First-principles data

compound, space group, system, functional, zero-frequency dielectric constant ε(0) given to AMSET, effective PO phonon energy ħω_PO [meV]
Li2MgGeTe4, "I-4, #82", -, phonons at Γ and the response to a field (r2SCAN+rVV10), 8.2, 31
AlGeTe3, P-31m, "temperature: 600, carriers: electrons, doping: 19", phonons at Γ and the response to a field (r2SCAN+rVV10), 14.1, 30